{"compound": "Ag4Li4S3O", "space_group": "Imm2", "method": "PBEsol", "remark": "doubtful: it includes the strain energy of another functional's geometry", "energy relative to the composition-weighted average of LiAgO and LiAgS in their I4/mmm forms [meV/atom]": 36.88}